[r²SCAN+U] Ba2Fe6O11 [R3]: theoretical minimum direct band gap = 2.46 eV
[DFT-HSE06] Sr4SbI5 [Cmmm]: theoretical minimum direct band gap = 2.19 eV
[r²SCAN+rVV10] CrVO2F4 [P1]: theoretical minimum direct band gap = 1.65 eV
[DFT-HSE06] CaAg2F8 [I422]: theoretical minimum direct band gap = 3.53 eV
[DFT-HSE06] RbGaS2 [C2/c]: theoretical minimum direct band gap = 4.26 eV
[r²SCAN+rVV10] Yb3O4Br [Cmcm]: theoretical minimum direct band gap = 0.33 eV
[HSEsol] KAlS2 [I-42d]: theoretical minimum direct band gap = 4.80 eV, calculated density = 2.20 g/cm^3, signed distance to the hull of all other phases (positive above) = 53 meV atom⁻¹
[DFT-HSE06] KPb2Cl5 [Cmmm]: theoretical minimum direct band gap = 3.49 eV, theoretical band gap with SOC = 2.72 eV [measured: KPb2Cl5 (monoclinic, P21/c): band gap 4.79 eV]
[DFT-HSE06] LiCuO [Cmme]: theoretical minimum direct band gap = 2.74 eV
[DFT-HSE06] PH2F3 [P1]: theoretical minimum direct band gap = 8.39 eV
[DFT-HSE06] WOCl3 [P42/mnm]: theoretical minimum direct band gap = 1.08 eV
[DFT-HSE06] MgGaO(PO4) [C2/m]: theoretical minimum direct band gap = 6.32 eV
[DFT-HSE06] Sr2MgWO6 [I4/m]: theoretical minimum direct band gap = 4.50 eV, theoretical band gap with SOC = 4.46 eV [measured: optical gap 3.6 eV (onset of absorption, approximate)]
[DFT-HSE06] Na2PdS2 [Cmc21]: theoretical minimum direct band gap = 2.61 eV
[r²SCAN+U] CoFeF6 [P21/c]: theoretical minimum direct band gap = 2.51 eV
[DFT-HSE06] K2MnIO6 [I4/mmm]: theoretical minimum direct band gap = 1.75 eV